Task: estimate the rev-vdW-DF2 result for the band of the O-H stretch of hydrogen-bonded OH bonded to Si (the lower in wavenumber of 2 such; one mode per cell) at the reacting site after the step O-H* + SiMe3Cl → O-SiMe3* + HCl on a-SiO<sub>2</sub> (4.1 OH/nm²) (slab model with a cell area of 1.5 nm²) (remark: one small patch, and a learned potential made the glass; the product may have lower forms).
Answer: bond length averaged over the stretching bonds 0.992 Å

Task: estimate the rev-vdW-DF2 result for the band of the Ge-B stretch of BH2 bonded to two Ge (mixed with the skeletal bend at Ge bonded to B, Ge and two Si; the lower in wavenumber of 2 such; one mode per cell) at the reacting site after the step BH3(g) → BH2* + H* (at the two atoms of one dimer (bare Ge and bare Ge)) on clean Si(001)-2×1 (2.4 nm² cell) (remark: the product may have lower forms).
Answer: bond length averaged over the stretching bonds 2.222 Å